DFT results

Q: What does r2SCAN give for zircon-type YbAsO<sub>4</sub> (ε_[001] = +1.5%, uniaxial) (remark: 4f levels left out)?
A: The theoretical bandgap is 4.5 eV.